With DFT-r2SCAN, we obtain for La₂Sb₄O₈BrCl (I4/mmm, #139) an electron effective mass m* of 0.29 m₀. Calculations on BaOsCoO₆ (barium osmium cobalt oxide) (P312, #149) with DFT-PBEsol (remark: doubtful: the gap is so narrow that the bands may be inverted) yield an electron effective mass m* of 2.62 m₀. Calculations on AgAuIn₂O₄ (silver gold indium oxide) (P2/m, #10) with DFT-PBEsol yield an electron effective mass m* of 0.66 m₀. With DFT-HSE06, we obtain for In₃Bi₃TeSe₅ (Cm, #8) an electron effective mass m* of 0.42 m₀. With DFT (LDA), we obtain for K₃ScF₆ (potassium scandium fluoride) (C2/m, #12) an electron effective mass m* of 0.58 m₀. Calculations on BaCuCrTeS₂ (P2₁/m, #11) with DFT-r2SCAN (remark: doubtful) yield an electron effective mass m* of 0.64 m₀. With HSE06+D3, we obtain for Sn₃S₅Se (P31m, #157) an electron effective mass m* of 0.43 m₀. Calculations on ZnGePAs (Cc, #9) with r2SCAN+D3(BJ) (remark: doubtful) yield an electron effective mass m* of 0.22 m₀. With DFT-PBEsol, we obtain for LiBaSr₃B₃N₆ (R3̄m, #166) an electron effective mass m* of 0.37 m₀. With r2SCAN+D3(BJ), we obtain for Al₄InGaSe₆ (aluminum indium gallium selenide) (Cm, #8) (remark: doubtful) an electron effective mass m* of 0.46 m₀. Calculations on a freestanding sheet of HfS₂ (hafnium sulfide) (R3̄m, #166) (3L) with r2SCAN+D3(BJ) yield an electron effective mass m* of 0.45 m₀. Calculations on GaSi₂GeC₃N (Pm, #6) with DFT (LDA) yield an electron effective mass m* of 0.46 m₀.